Simulation summary

Crystal	System	Theory	Remark	Result
α-cristobalite SiO$_2$(101) at a single-silanol coverage of 4.9 groups/nm²	etch step (*O)3SiF + PF3(g) → (*O)2SiF2 + *OPF2 (PF3 breaking the Si-O back bond), in-plane cell area of 1.63 nm²	HSE06-D3(BJ)//r2SCAN+rVV10	r2SCAN+rVV10 missed its lab check on barriers	E$_a$ (from the adsorbed state) 2.23 eV; transition-state energy minus the sum of the isolated reactant energies 1.92 eV; reverse activation energy 1.39 eV; largest energy rise from any state to a later one on the reaction profile (overall barrier) 2.23 eV
Si(100)(2×1)-H, one H atop each dimer atom	etch step (*Si)2(*SiH)SiF + HF(g) + HF(g) → (*Si)2SiF2 + *SiH2 + HF(g) (HF breaking the Si-Si dimer bond, with a second HF as the proton's relay), cell area 1.18 nm²	r2SCAN+rVV10	this method missed its lab check on barriers	E$_a$ from the adsorbed state 1.37 eV; relative energy of the transition state, with the separated reactants as zero 0.64 eV